[r2SCAN+rVV10] freestanding (111)-oriented HfO2 thin film 5 cation layers thick, cut from the ferroelectric orthorhombic Pca2_1 phase, polar axis c, with 2 × (OH⁻ added on the positive face and H⁺ added on the negative face) per 45 Å² cell (remark: not checked against measurements; sensitive to the arrangement of H; the k-mesh can miss a band edge): IE (positive polar face) = 5.67 eV, E_vac − E_VBM at the negative polar surface = 5.60 eV, electron affinity of the positive polar surface = 1.13 eV, EA of the negatively polarized surface = 1.07 eV, calculated electronic band gap (counting any surface states) = 4.53 eV
[r2SCAN+rVV10] a free-standing (001) film of 6 cation layers cut from tetragonal (P42/nmc) Hf0.5Zr0.5O2, indexed on a 3.6 × 3.6 × 5.2 Å cell, Hf and Zr in alternate planes, with 2 × (O added as a peroxide) on each face per 26 Å² cell (remark: not checked against measurements; the k-mesh can miss a band edge): mean ionization potential (IP) of the top and bottom surfaces = 7.94 eV, EA (average of both surfaces) = 4.46 eV, calculated electronic band gap (counting any surface states) = 3.49 eV
[one-shot HSE06 on r2SCAN+rVV10 orbitals and geometries] a free-standing (110) film of 8 cation layers cut from monoclinic (P21/c) ZrO2, with 1 HCl taken up on each face per 39 Å² cell (remark: not checked against measurements; sensitive to the arrangement of H; the k-mesh can miss a band edge): mean ionization potential (IP) of the top and bottom surfaces = 8.72 eV, EA (average of both surfaces) = 3.42 eV, calculated electronic band gap (counting any surface states) = 5.30 eV